First-principles data

| compound | system | theory | thermopower S with 1e+18 carriers/cm³ at 900 K [μV K⁻¹] | thermopower S with 1e+19 carriers/cm³ at 900 K [μV K⁻¹] | thermopower S with 1e+20 carriers/cm³ at 900 K [μV K⁻¹] |
|---|---|---|---|---|---|
| orthorhombic ε-Ga2O3 | n-type conduction | r2SCAN + spin-orbit coupling | -464 | -270 | -105 |